Computed values

[DFT-r2SCAN] an extra Bi atom in amorphous SiO2, charge -1, mean over cells' lowest sites (remark: this method missed its lab check; a learned potential made the glass): distance from Bi to its nearest atom = 2.47 Å
[DFT-PBEsol] metallic rhodium (Rh) in Fm-3m, cubic, Bi solute substituting for Rh at the 60° dislocation with Burgers vector 1/2⟨110⟩, slip vector 1/2⟨110⟩ on (111), line sense along ⟨110⟩, one defect per 8.0 Å of dislocation length: distance from Bi to its nearest atom (at the core) = 2.67 Å, Löwdin charge of Bi (at the core) = 0.07 e, distance of its best site from the core's centre = 3.0 Å, excess Voronoi volume of its best site in the clean core = 7.3 %
[DFT-r2SCAN] interstitial Bi in OSG (SiCOH) (a quarter of bridging linkages CH₂), charge state +2, ground-state site in each structural model, averaged over models (remark: this method missed its lab check; the glass is a bond-switching model): distance from Bi to its nearest atom = 2.34 Å